Calculated properties

crystal, system, functional, remark, binding energy per atom against isolated adatoms (positive if bound) [eV]
4-atom titanium cluster on the bare (110) surface of rutile TiO₂, "lowest-energy isomer identified, without surface reaction", PBEsol, "the same calculation in r2SCAN+rVV10 missed its lab check; the intact adatom is only metastable; a larger cell may hold a lower, longer shape; rests on an intact structure that is metastable against reacting with the surface; its magnetic state differs between methods; depends on the slab's thickness", -0.37